Simulation summary

formula & symmetry & system & method & result \\
\hline
tetragonal Lu6Al2CO & P4/mmm, tetragonal & 1:1 superlattice & DFT (PBEsol) & E_f -0.93 eV atom⁻¹ \\
InGaAs2 & P3m1 & 2 + 2 superlattice & MACE-MPA-0+D3(BJ) (machine-learned potential) & G_VRH 24.88 GPa; Young's modulus (Voigt–Reuss–Hill average) 65.48 GPa; Voigt-Reuss-Hill Poisson ratio ν_VRH 0.316; empirically estimated Vickers hardness 3.757 GPa; longitudinal sound speed in the polycrystalline material 4.152 km/s; polycrystalline transverse sound velocity 2.154 km/s \\
Ti4ZnRh & P4/nmm & 2 + 2 superlattice & DFT (r2SCAN) & density of states within about 0.4 eV of the Fermi energy 0.644 states/eV per atom \\
HfTaS2Se2 & Cm & - & r2SCAN+rVV10 & cell parameter a 13.60 Å; b 3.537 Å; c-axis lattice parameter 6.164 Å; mass density 7.289 g/cm3; mean distance to the closest neighbouring atom 2.527 Å; angle β between the conventional lattice vectors a and c 116.7 deg \\